Computed values

We ran r²SCAN on La$_{2}$NH$_{3}$ (R3m, #160) and found that its formation energy is -0.97 eV per atom.